At the hybrid DFT (HSE06) level, YScGaN$_{3}$ (P3m1) (keeping the YScInN$_{3}$ lattice) shows a computed band gap of 1.98 eV.
According to HSE03, SnWS$_{3}$Se (P3m1) has a computed band gap of 0.24 eV.
At the DFT (PBEsol) level, MgCo$_{6}$Si$_{6}$ (P6/mmm) (keeping the MgCo$_{6}$Ge$_{6}$ lattice) shows a computed band gap of 0.00 eV.
According to PW91, BiIn$_{3}$O$_{6}$ (R3) ((11-20) in-plane biaxial strain of +1.2%) has a computed band gap of 1.70 eV.